Computed values

| crystal | symmetry | system | functional | remark | result |
|---|---|---|---|---|---|
| Ga1 N1 | P63mc, No. 186 | substitutional Se on the N site at a mixed-type threading dislocation with b = a + c, b = 1/3⟨11-23⟩, line direction [0001], slip plane (1-100), lowest-energy core found, one defect every 10.4 Å along the line | r2SCAN | this method missed its lab check in Si; may not be converged with the cell's size; the clean core glided as it trapped holes | defect–dislocation binding energy at EF = EV + 0.5 eV, positive for attraction 2.62 eV; defect–dislocation binding energy at EF = EV + 1.99 eV, positive for attraction 3.80 eV |
| SiH3 adsorbed on the Si-terminated TaSi2(10-12) surface pre-covered by 6.5 I nm⁻² | - | supercell area of 1.53 nm² | rev-vdW-DF2 | the surface itself rearranges; the layer rearranges into a higher form than its reference, and a lower one may exist; an adsorbed state may be short-lived; the search may have missed a lower arrangement of the layer | shortest adsorbate-surface Si-Si bond length 2.50 Å; closest Si(ads)–Ta(surf) contact 2.59 Å; closest H(ads)–Ta(surf) contact 1.87 Å; r_max(Si–H), adsorbate-internal bonds 1.79 Å |
| Si0.5Ge0.5(100)-2×1 with one Cl saturating the dangling bond of each dimer atom | - | etch step (*Si)SiCl3 → *SiCl + SiCl2(g) (SiCl2 leaving; once the site has reacted with 2 HCl), at the Si (initially Cl 2.04/2.04/2.04 Å, Si 2.38 Å) where the 2.04 Å and 2.38 Å bonds break, 1.22 nm² cell area | HSE06-D3(BJ)//r2SCAN+rVV10 | includes the strain of a crowded layer; its k-points omit Γ, so the gap may be too wide; may include the relief of strain in an etched pit; one random arrangement of the alloy | calculated band gap Eg of the thin slab after reaction (surface states included, any gas-phase product removed) 2.09 eV; slab HOMO energy vs. vacuum after reaction, with any gas-phase product removed -6.57 eV; slab LUMO energy vs. vacuum after reaction, with any gas-phase product removed -4.48 eV |
| substitutional Sn on the Ru site in amorphous Ru72B28 | - | unweighted average over sites | r2SCAN | not checked against measurements; a learned potential made the glass | formation energy of the substitutional atom, bulk Sn and Ru references 0.40 eV |
| hydroxylated α-Al2O3(0001), with 15.3 bridging OH per nm² | - | surface O atom (bonded to H and Al, and to Al of the adsorbate; donating an H bond to O; 0.2 Å above the adsorbate-free surface's top heavy atom) beside the adsorbed product of the step O-AlMe2* + H2O2 → O-AlMe(OMe)* + H2O (earlier: AlMe3 monomer binds at O-H and loses Me as CH4), coverage 0.73 per nm² | HSE06 ΔSCF on r2SCAN+rVV10 geometries | its lab check passed, but had no case like this; the product may have lower forms | O 1s BE (vs. E_vac of the adsorbate-free surface, one-point calibration to experiment) 536.14 eV; XPS chemical shift of O 1s from the substrate component 1.98 eV |
| amorphous In-Ga oxide (In:Ga = 1:1) | - | O atom (bonded to 1 In and 2 Ga at 1.82 to 2.11 Å), defect-free, quenched sample 6 | HSE06 on r2SCAN geometries | such values missed their lab check; a learned potential made the glass | ¹⁷O quadrupole coupling C_Q (eQV_zz/h) 4.83 MHz |
| gallium zinc oxide (amorphous, 2 Ga per 1 Zn) | - | O atom (neighbours Ga at 1.81 Å (which has 4 O), Zn at 1.93 Å (4 O), Zn at 1.95 Å (4 O)), defect-free, melt-quenched sample 7, broadened by 1 eV, energy scale aligned to the experimental peak of ZnO | r2SCAN with a full core hole | such values missed their lab check; a learned potential made the glass | O K-edge absorption threshold (taken at a cross-section of 0.25 Mb) 531.87 eV; O K-edge absorption centroid position in the 528–548 eV window 538.78 eV; O K-edge NEXAFS peak position (1st of 2) 536.2 eV; O K-edge XAS peak position (peak 2 of 2) 544.6 eV |
| N1 V1 | P-6m2, No. 187 | Cr(V) | r2SCAN | not checked against measurements | dissolution energy of Cr with elemental bulk Cr and V as reference states 1.38 eV |
| amorphous In-Ga oxide (In:Ga = 1:5) | - | O atom (bonded to 3 Ga; 2.94 Å from the defect) at interstitial H (charge -1; as H on metal; nearest metals Ga at 1.9 Å, In at 1.9 Å, Ga at 3.0 Å, Ga at 3.2 Å and Ga at 3.5 Å) | HSE06 on r2SCAN geometries | such values missed their lab check; a learned potential made the glass; usually not the lowest form at this charge | ¹⁷O quadrupole coupling C_Q (eQV_zz/h) 7.01 MHz |
| an extra Ag atom in amorphous Ta2O5 | - | charge -1, Fermi level at mid-gap, mean over cells' lowest sites | DD-PBE0 on r2SCAN geometries | not checked against measurements; a learned potential made the glass; the glass settled further in some cells; charge or spin leaves the guest in some cells | E_sol (ref. free Ag atom) 1.53 eV |
| reaction Hf(cyclo[CCHCHCHCH])Cl3* → HfCl3* + cyclo[CCHCHCHCH]* on Hf/N-terminated HfN(100) | - | - | harmonic transition-state theory on optB88-vdW//rev-vdW-DF2 | the same calculation in rev-vdW-DF2 missed its lab check on barriers | log10 of the forward rate constant in s⁻¹ at 200 °C -10.8; log10 of the forward rate constant in s⁻¹ at 300 °C -6.6; log10 of the forward rate constant in s⁻¹ at 400 °C -3.6; log10 of the reverse rate constant in s⁻¹ at 300 °C, per site at unit coverages 5.4 |
| amorphous oxide with a metal composition of In:Ga:Zn = 5:1:6 | - | Zn atom (bonded to 4 O; 2.88 Å from the defect) at interstitial H (charge -1; as H on metal; nearest metals In at 1.9 Å, In at 2.1 Å, Zn at 2.7 Å, Zn at 2.9 Å and In at 3.1 Å) | r2SCAN | such values missed their lab check; a learned potential made the glass; usually not the lowest form at this charge; the sign means little, as η is near 1 | ⁶⁷Zn quadrupolar coupling constant C_Q 18.3 MHz; quadrupolar asymmetry 0.97 |